Ge2Sc2Te5 (P3m1) by r²SCAN (remark: doubtful: it includes the strain energy of another functional's geometry) => energy measured from that of the P-3m1 ordering with an unlike-pair fraction of 29% 1.397 meV atom⁻¹